First-principles data

amorphous InGaZnO4 with 6.9 OH per nm², band of the Hf-Cl stretch of Cl bonded to Hf (the higher in wavenumber of 2 such; one mode per cell) at the reacting site before the step O-H* + O-HfCl3* → (O)2HfCl2* + HCl (earlier: HfCl4 binds at O-H and loses Cl as HCl), 1.2 nm² cell by r2SCAN+rVV10 (remark: not checked against measurements; one small patch, and a learned potential made the glass) => infrared intensity (per cell, field normal to the surface) 31 km/mol
clean Si(001)-(2×1) surface, band of the P-H stretch of PH2 bonded to Si (2 modes per cell) at the reacting site after the step PH3(g) → PH2* + H* (at the two atoms of one dimer (bare Si and bare C)), 2.4 nm² cell by DFT (PBEsol) (remark: not checked against measurements; the product may have lower forms) => infrared intensity (per cell, field normal to the surface) 3.5 km/mol